Simulation summary

Calculations on a substitutional In atom in C (space group Fd$\bar{3}$m) (q = +1, S = 1, approx. C3v) with DD-PBE0 on HSE06 geometries (remark: such values missed their lab check; not corrected for spin contamination) yield a zero-field splitting D (spin-spin part only) of 1658 MHz and a size of the zero-field splitting E (spin-spin part only) of 0.00 MHz.
With DD-PBE0 on HSE06 geometries, we obtain for Sc on Al's site next to interstitial N in wurtzite AlN (space group P63mc) (charge +1, spin 1, about Cs symmetry) (remark: such values missed their lab check; not corrected for spin contamination; values under 150 MHz may be the supercell's) a zero-field splitting D (spin-spin part only) of 21097 MHz and a size of the zero-field splitting E (spin-spin part only) of 12 MHz.
With r2SCAN on HSE06 geometries, we obtain for a vacancy–Li defect pair (V$_{\mathrm{Si}}$–Li$_{\mathrm{i}}$) in diamond cubic Si (q = +1, S = 1, approx. C3v) (remark: such values missed their lab check; not corrected for spin contamination) a zero-field splitting D (spin-spin part only) of 1267 MHz and a size of the zero-field splitting E (spin-spin part only) of 0.00 MHz.
Calculations on C on O's site next to F on O's site in alpha-Al2O3 (space group R-3c) (charge +1, spin 1, about C1 symmetry) with PBEsol on HSE06 geometries (remark: such values missed their lab check; the ground state is unsure; not corrected for spin contamination; values under 150 MHz may be the supercell's) yield a zero-field splitting D (spin-spin part only) of 18118 MHz and a size of the zero-field splitting E (spin-spin part only) of 110 MHz.
With PBEsol on HSE06 geometries, we obtain for a Li–N defect pair (Li$_{\mathrm{Mg}}$–N$_{\mathrm{O}}$) in B1 MgO (Q = 0, S = 1, pseudo-C2v symmetry) (remark: such values missed their lab check; not corrected for spin contamination) a zero-field splitting D (spin-spin part only) of 29155 MHz and a size of the zero-field splitting E (spin-spin part only) of 156 MHz.
With DD-PBE0 on HSE06 geometries, we obtain for a S–vacancy defect pair (S$_{\mathrm{P}}$–V$_{\mathrm{In}}$) in cubic InP (space group F$\bar{4}$3m) (0 charge state, spin-1, near-Cs symmetry) (remark: such values missed their lab check; the ground state is unsure; not corrected for spin contamination; values under 150 MHz may be the supercell's) a zero-field splitting D (spin-spin part only) of -887 MHz and a size of the zero-field splitting E (spin-spin part only) of 112 MHz.
With r2SCAN on HSE06 geometries, we obtain for a B-on-N antisite defect in BN (space group F$\bar{4}$3m) (0 charge state, spin-1, near-Cs symmetry) (remark: such values missed their lab check; the ground state is unsure; not corrected for spin contamination) a zero-field splitting D (spin-spin part only) of 7843 MHz and a size of the zero-field splitting E (spin-spin part only) of 462 MHz.
With r2SCAN on HSE06 geometries, we obtain for Mg on In's site next to N on O's site in bixbyite In2O3 (space group Ia-3) (charge +2, spin 1, on the In site with 6 O at a mean 2.19 Å, about C1 symmetry) (remark: such values missed their lab check; not corrected for spin contamination) a zero-field splitting D (spin-spin part only) of 35687 MHz and a size of the zero-field splitting E (spin-spin part only) of 246 MHz.